At the EAM (force field) level, Ti8Al (space group I4/mmm) shows a min. optical phonon freq. at Γ (imag. as negative) of 166.0 1/cm.
According to PET-OMAD-S (machine-learned potential), monoclinic La₆GeSe₅ (space group #12) has a min. optical phonon freq. at Γ (imag. as negative) of 62.86 1/cm.
At the PET-OMat-S (machine-learned potential) level, CrV2MoN4 (space group P3m1) shows a min. optical phonon freq. at Γ (imag. as negative) of 137.7 1/cm.
According to DFT (PBEsol), trigonal Ga₂SrSi₂ (space group #164) has a min. optical phonon freq. at Γ (imag. as negative) of 33.02 1/cm.
According to PET-OMat-S (machine-learned potential), tetragonal Sn₃Nb₄ (space group #139) has a min. optical phonon freq. at Γ (imag. as negative) of 67.29 1/cm.
At the rVV10 level, monoclinic Sb₂Te₅ (space group #12) shows a min. optical phonon freq. at Γ (imag. as negative) of 38.05 1/cm.
According to PET-OMat-S (machine-learned potential), Sc6RuGa2 (space group P-62m) has a min. optical phonon freq. at Γ (imag. as negative) of 74.82 1/cm.
At the DFT (PBEsol) level, RhCo2Pt (space group I-4m2) shows a min. optical phonon freq. at Γ (imag. as negative) of 149.7 1/cm.